- CrGaF6 (R-3, #148): HSE theoretical band gap 5.11 eV
- Ru2Ni3PtAl6 (P4/mmm, #123): PET-OMat-S (machine-learned potential) B0 171 GPa
- Rb2NaCoH6 (P-3m1), +3.6% shear strain between [0001] and [1-100]: PET-MAD-S 1.6 (machine-learned potential) energy relative to the unstrained structure 0.301 meV per atom, shearing stress (τ) 0.191 GPa
- TiNb3SSe7 (Pm, #6): r2SCAN+D3(BJ) ΔHf -1.05 eV per atom
- Al5Sb3Se3 (Pmm2, #25), +1.6% uniaxial strain along [010]: r²SCAN theoretical band gap 1.15 eV
- MnCo7 (P-6m2, #187): LDA (remark: doubtful) second-order elastic constant C13 140.7 GPa, second-order elastic constant C33 517.6 GPa, second-order elastic constant C44 126.6 GPa, maximum site-projected spin moment 1.616 μB, magnetocrystalline anisotropy energy (positive for an easy axis) -0.003 meV per atom, volumetric magnetocrystalline anisotropy Kmc (positive for easy axis, negative for easy plane) -0.054 MJ/m³
- Ag2InSbSe4 (Cccm, #66): GGA-PBEsol volume per atom 22.2 Å^3/atom
- Hf2CSb (P63/mmc, #194): HSE B0 156 GPa